DFT results

formula; case; functional; remark; result
adsorbate-free Al(111); band of the Al-Cl stretch of Cl bonded to Al and Mo (2 modes per cell) at the reacting site after the step MoCl5 → MoCl4* + Cl*, 1.1 nm² cell; r²SCAN+rVV10; "such values missed their lab check in r2SCAN+rVV10; the product may have lower forms"; "lowest harmonic frequency in the band 324 cm⁻¹; maximum harmonic wavenumber among the band's modes 334 cm⁻¹"
adsorbate-free Si(100) with tilted dimers in a p(2×2) arrangement; "band of the Hf-Cl stretch of Cl bonded to Hf (mixed with the motion of the slab's own bonds; the lower in wavenumber of 2 such; 2 modes per cell) at the reacting site after the step HfCl4 → HfCl3* + Cl*, 1.2 nm² cell"; r²SCAN+rVV10; "the product may have lower forms; less sure, as it couples to atoms that were held"; "lowest harmonic frequency in the band 326 cm⁻¹; maximum harmonic wavenumber among the band's modes 356 cm⁻¹"
α-cristobalite SiO2(101) with 4.9 single silanols per nm²; "band of the Si-O stretch of OH bonded to Si (the lower in wavenumber of 2 such; 2 modes per cell) at the reacting site after the step O-Ru(C5H5)* + HCOOH → O-Ru(O2CH)* + CpH (earlier: RuCp2 binds at O-H and loses Cp as CpH), 1.6 nm² cell"; r²SCAN+rVV10; "such values missed their lab check in r2SCAN+rVV10; the product may have lower forms"; "lowest harmonic frequency in the band 910 cm⁻¹; maximum harmonic wavenumber among the band's modes 935 cm⁻¹"
adsorbate-free Cu(111); "band of the antisymmetric deformation of CH3 bonded to Si (mixed with the antisymmetric deformation of CH3 bonded to N; umbrella of CH3 bonded to N; 7 modes per cell) at the reacting site after the step SiMe3(NMe2) → SiMe3* + NMe2*, 0.9 nm² cell"; r²SCAN+rVV10; "such values missed their lab check in r2SCAN+rVV10; the product may have lower forms"; "lowest harmonic frequency in the band 1412 cm⁻¹; maximum harmonic wavenumber among the band's modes 1440 cm⁻¹"
p(2×2)-O on Ir(111) at a quarter monolayer in fcc hollows; "band of the bend of CH bonded to two C and Ru (the 5th highest in wavenumber of 6 such; 2 modes per cell) at the reacting site after the step RuCp2 → Ru(C5H5)* + C5H5*, 1.0 nm² cell"; r²SCAN+rVV10; "such values missed their lab check in r2SCAN+rVV10; the product may have lower forms"; "lowest harmonic frequency in the band 901 cm⁻¹; maximum harmonic wavenumber among the band's modes 913 cm⁻¹"
adsorbate-free Ru(0001); "band of the antisymmetric deformation of CH3 bonded to N (the lower in wavenumber of 2 such; 2 modes per cell) at the reacting site after the step Ti(NMe2)4 → Ti(NMe2)3* + NMe2*, 1.0 nm² cell"; r²SCAN+rVV10; "such values missed their lab check in r2SCAN+rVV10; the product may have lower forms"; "lowest harmonic frequency in the band 1361 cm⁻¹; maximum harmonic wavenumber among the band's modes 1392 cm⁻¹"
hydroxylated alpha-Al2O3 (0001) carrying 15.3 × 10¹⁴ bridging OH/cm²; band of the antisymmetric deformation of CH3 bonded to Si (6 modes per cell) at the reacting site before the step O-SiMe3* + Al2Me6 → O-Al2Me5* + SiMe4 (earlier: SiMe3(NMe2) binds at O-H and loses NMe2 as HNMe2), 1.4 nm² cell; r²SCAN+rVV10; such values missed their lab check in r2SCAN+rVV10; "lowest harmonic frequency in the band 1448 cm⁻¹; maximum harmonic wavenumber among the band's modes 1489 cm⁻¹"
hydroxylated (-111) surface of monoclinic HfO2 with 2.3 terminal OH/nm² and 2.3 bridging OH/nm²; "band of the bend of OH bonded to two Hf (the lower in wavenumber of 2 such; 2 modes per cell) at the reacting site before the step O-H* + MoOCl4 → O-MoOCl3* + HCl, 1.3 nm² cell"; r²SCAN+rVV10; "such values missed their lab check in r2SCAN+rVV10; other bonds also changed, which the equation doesn't show"; "lowest harmonic frequency in the band 923 cm⁻¹; maximum harmonic wavenumber among the band's modes 943 cm⁻¹"
β-Si3N4(0001) with 6.0 NH2 and 6.0 NH per nm²; "band of the wag of NH2 bonded to Hf and Si (mixed with the Si-N stretch of NH bonded to Hf and Si; the higher in wavenumber of 2 such; 2 modes per cell) at the reacting site after the step N-H* + N-HfCl3* → (N)2HfCl2* + HCl (earlier: HfCl4 binds at N-H and loses Cl as HCl), 1.5 nm² cell"; r²SCAN+rVV10; "such values missed their lab check in r2SCAN+rVV10; the product may have lower forms"; "lowest harmonic frequency in the band 869 cm⁻¹; maximum harmonic wavenumber among the band's modes 888 cm⁻¹; harmonic frequency (E ⊥ surface) 881 cm⁻¹; ω_harm (E ∥ surface) 872 cm⁻¹"
adsorbate-free Co(0001); band of the C-H stretch of CH bonded to two C and Co (2 modes per cell) at the reacting site after the step aniline → NHPh* + H* (aniline dissociates at a bond to H), 0.8 nm² cell; r²SCAN+rVV10; "such values missed their lab check in r2SCAN+rVV10; the product may have lower forms"; "lowest harmonic frequency in the band 3154 cm⁻¹; maximum harmonic wavenumber among the band's modes 3164 cm⁻¹"
adsorbate-free Ta(110); "band of the symmetric Ta-C stretch of CH bonded to two C and two Ta (the lower in wavenumber of 2 such; 2 modes per cell) at the reacting site after the step RuCp2 → Ru(C5H5)* + C5H5*, 1.2 nm² cell"; r²SCAN+rVV10; "such values missed their lab check in r2SCAN+rVV10; the product may have lower forms"; "lowest harmonic frequency in the band 315 cm⁻¹; maximum harmonic wavenumber among the band's modes 347 cm⁻¹"
GaN(0001) with a full mixed monolayer on the first-layer Ga atoms (75% OH, 25% H2O); band of the O-H stretch of OH bonded to Ga (2 modes per cell), 1.0 nm² cell; r²SCAN+rVV10; the slab has an unscreened polarization field; "lowest harmonic frequency in the band 3745 cm⁻¹; maximum harmonic wavenumber among the band's modes 3759 cm⁻¹"
diamond(111) with one C–H bond at each surface C atom; "band of the rock of CH3 bonded to N (mixed with the antisymmetric Hf-N stretch of N bonded to two C and Hf; the 4th highest in wavenumber of 4 such; 3 modes per cell) at the reacting site after the step C-H* + Hf(NMe2)4 → C-Hf(NMe2)3* + HNMe2, 0.9 nm² cell"; r²SCAN+rVV10; the product may have lower forms; "lowest harmonic frequency in the band 536 cm⁻¹; maximum harmonic wavenumber among the band's modes 541 cm⁻¹"
amorphous InGaZnO4 slab bearing 6.9 OH per square nanometer of surface; "band of the bend of OH bonded to Ga and In (mixed with the torsion of OH bonded to Si; bend of OH bonded to two Zn; the 3rd highest in wavenumber of 5 such; 2 modes per cell) at the reacting site after the step O-SiH2(NEt2)* + H2O → O-SiH2(OH)* + HNEt2 (earlier: SiH2(NEt2)2 binds at O-H and loses NEt2 as HNEt2), 1.2 nm² cell"; r²SCAN+rVV10; "such values missed their lab check in r2SCAN+rVV10; one small patch, and a learned potential made the glass; the product may have lower forms"; "lowest harmonic frequency in the band 859 cm⁻¹; maximum harmonic wavenumber among the band's modes 888 cm⁻¹; harmonic frequency (E ⊥ surface) 872 cm⁻¹; ω_harm (E ∥ surface) 863 cm⁻¹"
adsorbate-free Rh(111); "band of the rock of CH3 bonded to In (the 3rd highest in wavenumber of 3 such; 2 modes per cell) at the reacting site after the step InMe3 → InMe2* + Me*, 1.0 nm² cell"; r²SCAN+rVV10; "such values missed their lab check in r2SCAN+rVV10; the product may have lower forms"; "lowest harmonic frequency in the band 615 cm⁻¹; maximum harmonic wavenumber among the band's modes 624 cm⁻¹"
hydroxylated β-Ga2O3(010), with 5.8 terminal OH and 5.8 bridging OH per nm²; "band of the antisymmetric Ga-O stretch of OH bonded to two Ga (mixed with the Ga-O stretch of OH bonded to Ga; 8 modes per cell), 1.4 nm² cell"; r²SCAN+rVV10; "such values missed their lab check in r2SCAN+rVV10; noisy force constants; less sure, as it couples to atoms that were held"; "lowest harmonic frequency in the band 571 cm⁻¹; maximum harmonic wavenumber among the band's modes 615 cm⁻¹; harmonic frequency (E ⊥ surface) 584 cm⁻¹; ω_harm (E ∥ surface) 591 cm⁻¹"
hydroxylated bixbyite Y2O3(111), with 3.1 bridging OH per nm²; band of the symmetric C-H stretch of CH3 bonded to Si (3 modes per cell) at the reacting site after the step O-H* + SiMe3(NMe2) → O-SiMe3* + HNMe2, 1.9 nm² cell; r²SCAN+rVV10; "such values missed their lab check in r2SCAN+rVV10; the product may have lower forms"; "lowest harmonic frequency in the band 2949 cm⁻¹; maximum harmonic wavenumber among the band's modes 2999 cm⁻¹"
TiN(111) with one monolayer of O continuing the lattice at the next N sites, every third O carrying H; band of the bend of OH bonded to three Ti (6 modes per cell) at the reacting site before the step O-H* + MoO2Cl2 → O-MoO2Cl* + HCl, 0.9 nm² cell; r²SCAN+rVV10; "such values missed their lab check in r2SCAN+rVV10; an idealized termination; less sure, as it couples to atoms that were held"; "lowest harmonic frequency in the band 618 cm⁻¹; maximum harmonic wavenumber among the band's modes 640 cm⁻¹"
hydroxylated MgO(111), bridging OH density 13.1/nm²; "band of the C-H stretch of CH3 bonded to N (the 3rd highest in wavenumber of 3 such; 6 modes per cell) at the reacting site after the step O-H* + Hf(NMe2)4 → O-Hf(NMe2)3* + HNMe2, 0.9 nm² cell"; r²SCAN+rVV10; "such values missed their lab check in r2SCAN+rVV10; the product may have lower forms"; "lowest harmonic frequency in the band 2853 cm⁻¹; maximum harmonic wavenumber among the band's modes 2875 cm⁻¹; harmonic frequency (E ⊥ surface) 2867 cm⁻¹; ω_harm (E ∥ surface) 2862 cm⁻¹"